Computed values

cubic Al<sub>3</sub>InP<sub>4</sub> in P-43m by DFT-PBEsol -> frequency of the lowest Γ-point optical mode (negative values denote imaginary frequencies) 91.91 1/cm, average high-frequency dielectric constant 8.935, directionally averaged long-wavelength refractive index 2.989, optical anisotropy Δn (n<sub>e</sub> − n<sub>o</sub>) 0.000
hexagonal W<sub>3</sub>Mo<sub>5</sub>N<sub>8</sub> in P-6m2, under uniaxial strain of +0.75% in the [0001] direction by DFT-r2SCAN -> electronic DOS in a window of about ±0.4 eV centered on the Fermi energy 0.365 states/eV per atom, strain energy E<sub>s</sub> 1.151 meV/atom, σ<sub>uniaxial</sub> (tensile > 0) 4.914 GPa
hexagonal SrTaTe<sub>3</sub> in P6<sub>3</sub>/mmc by PET-OMat-S (machine-learned potential) -> frequency of the lowest Γ-point optical mode (negative values denote imaginary frequencies) -48.33 1/cm
Pb2Ge2Se3Te3 in Cm by rVV10 -> electronic DOS in a window of about ±0.2 eV centered on the Fermi energy 0.596 states/eV per atom
tetragonal Ba<sub>2</sub>SnPbO<sub>6</sub> in P4/mmm by MACE-MPA-0 (machine-learned potential) -> elastic tensor component C<sub>44</sub> 59.01 GPa, Hill-averaged Poisson ratio 0.258, longitudinal sound speed in the polycrystalline material 5.196 km s⁻¹, aggregate shear-wave velocity V<sub>S</sub> 2.966 km s⁻¹, Debye temperature Θ<sub>D</sub> from the average sound velocity 392.8 K
Ga3AlAs4 in P3m1 by DFT-PBEsol -> length of lattice vector a 4.011 angstrom, c lattice constant 26.41 angstrom, ρ<sub>calc</sub> 4.836 g/cm^3, mean nearest-neighbour distance 2.460 angstrom, minimum first-shell coordination distance d<sub>min</sub> of Al 2.457 angstrom, largest Al–ligand distance in the first coordination shell 2.469 angstrom
tetragonal LiAgIn<sub>2</sub>S<sub>4</sub> in I-4, in the LiAgIn<sub>2</sub>Se<sub>4</sub> lattice by DFT-PBEsol -> mean nearest-neighbour distance 2.560 angstrom, average S-site bond length (4 nearest neighbors) 2.584 angstrom
Fe2STe, sheet, +4.8% uniaxial strain in its plane, at right angles to a shortest lattice vector, other dimensions held by MS2 -> electronic DOS in a window of about ±0.2 eV centered on the Fermi energy 0.653 states/eV per atom